DFT (PBEsol) gives MgMnZn6 in Amm2 a frequency of the lowest Γ-point optical mode (negative values denote imaginary frequencies) of -51.57 cm^-1.
DFT (PBEsol) gives CdHg6SeS6 in Imm2 a θD from the mean sound velocity of 166.9 K.